Within r²SCAN, a Si dangling bond (backed by three Si, a model of the Pb1 centre) with Al in place of the Si near the interface of Si(001)/Si4O5N2 interface (z = 1.1 Å into Si, with z = 0 at interface 2) (remark: one site in one model; not checked against measurements) is found to have a passivation reaction energy (negative if exothermic) exchanging atoms with fcc Al and Si (Fermi level at mid-gap of Si) of -0.05 eV.